Compound & Space group & System & Theory & Remark & Result \\
\hline
tetragonal Cs2RhBr5 (cesium rhodium bromide) & No. 123 & cell parameters taken from Cs2RhCl5 & SCAN+rVV10 & doubtful & DOS within ~0.2 eV of E_F 0.621 states/eV per atom \\
tetragonal CaLaFe4Si4 (calcium lanthanum iron silicide) & No. 123 & cell parameters taken from CaLaFe4Ge4 & SevenNet-0 (machine-learned potential) & - & c44 27.44 GPa; Hill-averaged Poisson ratio 0.234; longitudinal sound speed in the polycrystalline material 4.091 km s⁻¹; speed of sound (shear waves, polycrystal) 2.409 km s⁻¹; Debye temperature from elastic constants 305.9 K \\
orthorhombic RbNa2Bi intermetallic & No. 63 & - & HSE & - & DOS within ~0.2 eV of E_F 0.088 states/eV per atom \\
SiCl3 & R-3 & at 1 GPa & HSE06+BSE & - & electron–hole binding energy of the lowest direct excitonic state 1.796 eV; lowest bright exciton energy 4.676 eV; photon energy at which the absorption coefficient reaches 10 μm⁻¹ 4.819 eV; reflectance at 589 nm 8.725 %; real refractive index (589 nm) 1.838 \\
Mg3ZnIn2P2N8 & P1 & - & GGA-PBEsol & - & lowest Γ-point phonon frequency excluding acoustic modes (imaginary reported as negative) 107.4 cm-1 \\
Sc2MoS & R-3m & - & MACE-MPA-0 (machine-learned potential) & - & lowest Γ-point phonon frequency excluding acoustic modes (imaginary reported as negative) 37.29 cm-1 \\
monoclinic Au2CdPbS3Te & No. 8 & cell parameters taken from Ag2CdPbS3Te & HISS & doubtful: a control may not isolate what it is meant to, or may not be quite as described & DOS within ~0.2 eV of E_F 0.282 states/eV per atom \\
trigonal Cd4S2SeTe & No. 156 & -3% strain applied along the [0001] axis & GGA-PBEsol & - & mean transverse normal strain 1.028 % \\
cubic Ba2MgSeO6 & No. 225 & biaxially strained by +2.4% in the (001) plane & vdW-DF-cx & - & calculated band gap 0.57 eV \\
LaPS & Pnma & +3% uniaxial strain along [100], other dimensions held & HSE & - & calculated direct band gap 1.262 eV; strain energy per atom 8.457 meV per atom; uniaxial stress σ (positive in tension) 3.821 GPa \\
tetragonal LaSnO2Br & No. 107 & - & r²SCAN & - & density ρ 5.824 g/cm³; mean distance to the closest neighbouring atom 2.501 Å; lattice parameter along the a axis 4.032 Å; c-axis length 12.96 Å; mean distance between the tin site and the 4 closest atoms 2.285 Å \\
tetragonal Ti2FeNi9 intermetallic & No. 123 & - & PET-OMat-S (machine-learned potential) & - & Voigt–Reuss–Hill shear modulus 93.21 GPa; E_Hill 240.1 GPa; c11 271.5 GPa; c12 148.4 GPa; c13 148.3 GPa; c33 264.2 GPa \\
rhombohedral TmTlTe2 (thulium thallium telluride) & No. 166 & - & MACE-MPA-0 (machine-learned potential) & not the ground state & ΔE_f -1.06 eV/atom \\
monoclinic BaLaNiSbO6 & No. 8 & cell parameters taken from BaLaNiBiO6 & GAM & - & net magnetization 0.20 μ_B/atom \\
trigonal Ge6SSe4Te & No. 156 & - & rSCAN & - & ΔE_f -0.14 eV/atom \\
monoclinic FeBSi & No. 12 & - & AM05 & - & DOS within ~0.2 eV of E_F 0.376 states/eV per atom; spin polarization ratio near the Fermi energy -52.99 %; max. atomic spin moment m_s 0.535 μB \\
tetragonal Co2Pd2Ni intermetallic & No. 107 & - & EAM (force field) & - & atomic volume 12.7 Å³ per atom \\
orthorhombic LiTaS3 (lithium tantalum sulfide) & No. 62 & biaxially strained by +1% in the (010) plane & HSE & - & calculated band gap 1.55 eV \\
triclinic Sr2Pb4O4BrCl3 & No. 1 & - & HSE & - & calculated direct band gap 3.464 eV \\
monoclinic Y2CuAgSe4 (yttrium copper silver selenide) & No. 6 & - & r²SCAN & - & atomic volume 24.6 Å³ per atom \\
Ca2Ir4ZnSn3 & P-4m2 & - & HSE & - & calculated band gap 0.00 eV \\
AgCu2Al4 & R-3m & at 2 GPa & OFR2 & - & DOS within ~0.2 eV of E_F 0.276 states/eV per atom \\
tetragonal InGa2AlAs4 (indium gallium aluminum arsenide) & No. 82 & - & SCAN & - & calculated direct band gap 0.951 eV \\
monoclinic C6H8N2O2Se & No. 14 & - & rVV10 & doubtful & hole effective mass (harmonic mean over directions) 4.197 m_e \\